First-principles data

We ran PBEsol ΔSCF on r2SCAN+rVV10 geometries on a surface Zn atom (bonded to 3 O, and to S of the adsorbate; 1.4 Å below the adsorbate-free surface's top heavy atom) beside reacted EtSH (split into C2H5S (on Zn) and H2O (with OH from the slab, with no bond to the surface)) on hydroxylated wurtzite ZnO(10-10), with 3.0 terminal OH, 3.0 bridging OH and 3.0 H2O per nm² (coverage 0.75 per nm²) (remark: its lab check passed, but had no case like this; other products may be lower) and found that its ΔBE(Zn 2p3/2) vs. the substrate peak is 0.09 eV.